Li2IrCuZn2 intermetallic (P3m1, #156)
functional: DFT-r2SCAN
magnetic moment per atom: 0.00 μ_B/atom

Fe3Co3Ga2 intermetallic (Im-3m, #229)
functional: DFT-PBE
magnetic moment per atom: 1.40 μ_B/atom

Ni8VS8 (Fm-3m)
functional: DFT-r2SCAN
magnetic moment per atom: 0.01 μ_B/atom

AgHgF7 (Imma)
functional: DFT-PBE
magnetic moment per atom: 0.00 μ_B/atom